Simulation summary

crystal & symmetry & case & lab value & method & remark & result \\
\hline
Ta2Au & #129 & - & - & r2SCAN & - & density 17.49 g/cm³; mean distance to the nearest neighbour 2.827 Å; lattice constant a 3.358 Å; lattice constant c 9.409 Å; mean distance from the Au site to its 14 nearest neighbours 3.021 Å \\
spinel Mg2SiO4 & - & - & Mg2SiO4 (forsterite, Pnma): band gap 7.8 eV & HSE06 & - & theoretical band gap 7.0 eV \\
Sr2Fe2OS2Cl2 & #139 & - & - & PBEsol+DMFT & - & largest lasting moment of a d shell in the paramagnet 3.831 μB; largest instantaneous moment of a d shell 3.855 μB \\
CaB2SiO6 & #148 & - & - & rSCAN & - & theoretical smallest direct gap 6.776 eV \\
AlLa2Y & #123 & at the lattice parameters of MgLa2Y & - & optB88-vdW & - & density of states within about 0.2 eV of the Fermi level 1.565 states/eV per atom; mean Fermi velocity 2.538 10⁵ m/s \\
Ti3Ge & Pm-3m & - & - & HSE06 & - & density of states within about 0.2 eV of the Fermi level 0.696 states/eV per atom \\
Li2MgSnSe4 & I-4 & - & - & PET-OMAD-S (machine-learned potential) & - & formation energy -0.9 eV/atom \\
Ruddlesden–Popper Sr4Ti3O10 & - & -0.5% (001) biaxial strain & - & r2SCAN & - & volume 13 Å³/atom \\
Y2PtP & #38 & at the lattice parameters of Ca2PtP & - & r2SCAN & - & resistivity at 300 K 61 μΩ cm \\
SnGeSeTe & #99 & - & - & PBEsol & - & lowest optical phonon at the zone centre (negative if imaginary) 34.86 cm⁻¹ \\
NaSnAlF6 & #1 & - & - & PBEsol & - & volume 14 Å³/atom \\
SrMgAl4 & P6/mmm & +2% uniaxial strain along [11-20] & - & PBEsol & doubtful: the k-mesh, or the interpolation on it, may be too coarse & energy relative to the unstrained cell 1.439 meV/atom; uniaxial stress, positive in tension 1.351 GPa \\
V4GaGe & #123 & - & - & WC & - & density of states within about 0.2 eV of the Fermi level 0.786 states/eV per atom \\
YAg2Zn2 & #139 & - & - & r2SCAN & - & density of states within about 0.2 eV of the Fermi level 0.494 states/eV per atom \\
SrAgZn2Al & Imm2 & - & - & PBEsol & - & lowest optical phonon at the zone centre (negative if imaginary) 74.96 cm⁻¹ \\
LiCuGa2Se4 & I-42m & +0.5% uniaxial strain along [100] & - & PBEsol & without LO-TO splitting & highest zone-center phonon 387 cm-1 \\
CaInGeH & #156 & - & - & HISS & - & theoretical band gap 1.1 eV \\
Rh3Si & #140 & - & - & PET-OMAD-S (machine-learned potential) & - & formation energy -0.6 eV/atom \\
AgInCl4 & #82 & - & - & AK13 & doubtful & hole mass (harmonic mean over directions) 4.089 m_e \\
PtSiGe & Pmn21 & - & - & LDA & - & formation energy -0.4 eV/atom \\
CsLi2AsBr6 & #148 & - & - & AM05 & - & theoretical smallest direct gap 3.206 eV \\
In2AlGaS4 & P1 & - & - & PET-OMAD-S (machine-learned potential) & without LO-TO splitting & highest zone-center phonon 459 cm-1 \\
TiMo5Al2C4 & P3m1 & - & - & PBEsol & - & elastic constant C33 359.5 GPa; elastic constant C44 136.0 GPa; Poisson's ratio (Hill average) 0.275; longitudinal speed of sound in a polycrystal 7.277 km/s; transverse speed of sound in a polycrystal 4.056 km/s; elastic Debye temperature 584.3 K \\
CsLi2ScBr6 & #148 & - & - & r2SCAN+D3(BJ) & - & theoretical smallest direct gap 3.756 eV \\